First-principles data

We ran HSE06 on Cs2U2HfTiTe10 in P2/m and found that its magnetic moment is 0.3 μB per atom.